SrMgCdBr$_{6}$ (P$\bar{3}$1c) | r2SCAN+rVV10 shifted to the HSE06 gap | optical absorption edge at 1 μm⁻¹ (direct transitions only) 4.74 eV | computed absorption onset relative to the band gap 0.05 eV | optical absorption edge at 10 μm⁻¹ (direct transitions only) 5.18 eV | direct absorption coefficient at 589 nm 0.00 per μm | maximum theoretical PV efficiency for a 0.5-micrometer-thick absorber (direct absorption only) 0.0 %
ZnGeTeO$_{6}$ (P312) | r2SCAN shifted to the HSE06 gap | optical absorption edge at 1 μm⁻¹ (direct transitions only) 4.13 eV | computed absorption onset relative to the band gap 0.20 eV | optical absorption edge at 10 μm⁻¹ (direct transitions only) 5.56 eV | direct absorption coefficient at 589 nm 0.00 per μm | maximum theoretical PV efficiency for a 0.5-micrometer-thick absorber (direct absorption only) 0.0 %
C$_{6}$H$_{6}$ClO$_{2}$PSn (P$\bar{1}$) | r2SCAN+rVV10 shifted to the HSE06 gap | optical absorption edge at 1 μm⁻¹ (direct transitions only) 4.67 eV | computed absorption onset relative to the band gap 0.12 eV | optical absorption edge at 10 μm⁻¹ (direct transitions only) 4.97 eV | direct absorption coefficient at 589 nm 0.00 per μm | maximum theoretical PV efficiency for a 0.5-micrometer-thick absorber (direct absorption only) 0.0 %
KLu(SO$_{4}$)$_{2}$ (R$\bar{3}$) | r2SCAN shifted to the HSE06 gap | optical absorption edge at 1 μm⁻¹ (direct transitions only) 8.22 eV | computed absorption onset relative to the band gap 0.38 eV | optical absorption edge at 10 μm⁻¹ (direct transitions only) 8.31 eV | direct absorption coefficient at 589 nm 0.00 per μm | maximum theoretical PV efficiency for a 0.5-micrometer-thick absorber (direct absorption only) 0.0 %
RbBiCl4 (C2/c) | r2SCAN shifted to the HSE06 gap with spin–orbit coupling | optical absorption edge at 1 μm⁻¹ (direct transitions only) 3.62 eV | computed absorption onset relative to the band gap 0.03 eV | optical absorption edge at 10 μm⁻¹ (direct transitions only) 3.68 eV | direct absorption coefficient at 589 nm 0.00 per μm | maximum theoretical PV efficiency for a 0.5-micrometer-thick absorber (direct absorption only) 0.8 %
CsBaCrCl6 (P312) | r2SCAN+U+rVV10 shifted to the HSE06 gap | optical absorption edge at 1 μm⁻¹ (direct transitions only) 4.47 eV | computed absorption onset relative to the band gap 0.16 eV | optical absorption edge at 10 μm⁻¹ (direct transitions only) 4.91 eV | direct absorption coefficient at 589 nm 0.00 per μm | maximum theoretical PV efficiency for a 0.5-micrometer-thick absorber (direct absorption only) 0.0 %
LiCaBiCl$_{6}$ (P$\bar{3}$1c) | r2SCAN shifted to the HSE06 gap with spin–orbit coupling | optical absorption edge at 1 μm⁻¹ (direct transitions only) 3.96 eV | computed absorption onset relative to the band gap 0.06 eV | optical absorption edge at 10 μm⁻¹ (direct transitions only) 3.96 eV | direct absorption coefficient at 589 nm 0.00 per μm | maximum theoretical PV efficiency for a 0.5-micrometer-thick absorber (direct absorption only) 0.0 %
C6H12Cl4Hg2N4 (Fddd) | r2SCAN+rVV10 shifted to the HSE06 gap | optical absorption edge at 1 μm⁻¹ (direct transitions only) 4.01 eV | computed absorption onset relative to the band gap 0.27 eV | optical absorption edge at 10 μm⁻¹ (direct transitions only) 4.48 eV | direct absorption coefficient at 589 nm 0.00 per μm | maximum theoretical PV efficiency for a 0.5-micrometer-thick absorber (direct absorption only) 0.0 %